First-principles data

Calculations on perovskite-type BRh3Y in Pm-3m, No. 221 with PET-OMat-S (machine-learned potential) yield a polycrystalline shear modulus in the Voigt-Reuss-Hill approximation of 93.54 GPa, an aggregate Young's modulus Y (VRH) of 239.2 GPa, an elastic stiffness coefficient c11 of 337.4 GPa, an elastic stiffness coefficient c12 of 101.6 GPa, an elastic stiffness coefficient c44 of 80.08 GPa and a Voigt-Reuss-Hill Poisson ratio ν_VRH of 0.279.
With PET-OMat-S (machine-learned potential), we obtain for CrGe4Mn3 in R3, No. 146 a polycrystalline shear modulus in the Voigt-Reuss-Hill approximation of 84.54 GPa, an aggregate Young's modulus Y (VRH) of 205.5 GPa, an elastic stiffness coefficient c11 of 230.0 GPa, an elastic stiffness coefficient c12 of 60.92 GPa, an elastic stiffness coefficient c13 of 66.36 GPa and an elastic stiffness coefficient c33 of 236.7 GPa.